La2Pd4Ga3Bi (P-4m2) was studied in DFT (r2SCAN), where its La 5d orbital occupancy per atom equals 1.9, its band center ε_5d − E_F of occupied La states equals -2.49 eV, its La 4f orbital occupancy per atom equals 0.2, its band center ε_4f − E_F of occupied La states equals -1.85 eV, its Pd 4d orbital occupancy per atom equals 9.3 and its band center ε_4d − E_F of occupied Pd states equals -3.39 eV.